an O vacancy with added H near the interface of amorphous ZrO2 on amorphous Al2O3, 0.1 Å into the amorphous Al2O3 from interface 1; r2SCAN (remark: one site in one model; the glass itself may hold the carrier; the defect moves or rebonds away from this site; includes a wider rearrangement of the stack; the same calculation in HSE06 missed its lab check); (+1/0) charge transition level above the VBM of amorphous ZrO₂ 3.48 eV